{"compound": "bare NiSi(010), in the setting Pnma, whose b is the shortest axis versus amorphous SiO2 with 4.1 OH per nm²", "system": "initial uptake of tricarbonyl(trimethylenemethane)ruthenium after the inhibitor (dimethylamino)trimethylsilane (100 Pa; a full layer wherever it stays), at 10 Pa precursor", "method": "transition-state theory on r2SCAN+rVV10 (no better than guessing on published processes)", "remark": "this method missed its lab check on sticking probabilities; first steps on ideal surfaces, not a film's selectivity; one patch of a glass that a learned potential made; the limits are for a further step that takes 1 s or no time; the reference surface relaxed to a lower form; the slab has a lower form; this approach missed its lab check on selectivity; uptake on NiSi(010) may be too low; uptake on SiO2 is rough", "lower end of the estimated range of log10 of the NiSi(010) versus SiO₂ uptake-rate ratio at 150 °C": 33.9, "lower end of the estimated range of log10 of the NiSi(010) versus SiO₂ uptake-rate ratio at 250 °C": 27.1, "upper estimate of the log10 relative uptake rate, NiSi (010) versus SiO₂, at 150 °C": 37.5, "upper estimate of the log10 relative uptake rate, NiSi (010) versus SiO₂, at 250 °C": 33.4}